compound & symmetry & system & method & remark & formation energy [eV] \\
\hline
Mg$_{2}$Sc$_{3}$Hf & P4/mmm & V$_{Mg}^{0}$, 24-atom supercell, referenced to the pure elements & r2SCAN-L & doubtful: it includes the strain energy of another functional's geometry & 1.9 \\